Calculated properties

DFT-PBEsol predicts that the (11-20) HfTi3Bi2P2 surface (P3m1, no. 156) (7.3 Å film) has a density of states within about 0.2 eV of the Fermi energy of 0.717 states/eV per atom.
PBEsol+D3 gives Ba2Au3 (R-3m, no. 166) a density of states within about 0.2 eV of the Fermi energy of 0.515 states/eV per atom.
TASK predicts that the (010) Ti2VSi3 surface (Amm2, no. 38) (7.5 Å film) has a density of states within about 0.2 eV of the Fermi energy of 0.548 states/eV per atom.
DFT (r2SCAN) gives a (010) film of Au2Ag6Sb (about 13 Å thick (on the ordered crystal's own axes), with Mg for the outermost Ag) a density of states within about 0.2 eV of the Fermi energy of 0.324 states/eV per atom.
hybrid DFT (HSE06) gives the (110) MgZrZn2 surface (Fm-3m, no. 225) (11.5 Å film) a density of states within about 0.2 eV of the Fermi energy of 0.400 states/eV per atom.
DFT (r2SCAN) gives RhPdZnGa (F-43m) a density of states within about 0.2 eV of the Fermi energy of 0.445 states/eV per atom and an average band velocity magnitude at E_F of 5.371 10⁵ m/s.
r2SCAN+D3(BJ) predicts that the (0001) hcp barium metal surface (P6_3/mmc, no. 194) (10.7 Å film) has a density of states within about 0.2 eV of the Fermi energy of 2.073 states/eV per atom.
DFT (LDA) predicts that Ba2AuCu (Amm2, no. 38) has a density of states within about 0.2 eV of the Fermi energy of 0.725 states/eV per atom and an average band velocity magnitude at E_F of 4.220 10⁵ m/s.
DFT-PBEsol predicts that the (100) MoAl surface (P4/nmm, no. 129) (8.0 Å film) has a density of states within about 0.2 eV of the Fermi energy of 0.887 states/eV per atom.
DFT (LDA) gives the (11-20) Ir2Rh7 surface (P-31m, no. 162) (4.6 Å film) (remark: doubtful) a density of states within about 0.2 eV of the Fermi energy of 1.643 states/eV per atom.
DFT (r2SCAN) predicts that the (110) surface of Cr2Mn3Al (P4/mmm) (5.9 Å film) (remark: doubtful) has a density of states within about 0.2 eV of the Fermi energy of 0.453 states/eV per atom, a spin polarization around the Fermi energy of 8.19 % and a largest single-site spin moment (m_max) of 3.685 μB.
DFT (LDA) predicts that a thin film exposing the (10-11) face of PtAg (about 9 Å thick ({20-21} on the underlying hexagonal axes), with Zn for the outermost Ag) has a density of states within about 0.2 eV of the Fermi energy of 0.776 states/eV per atom.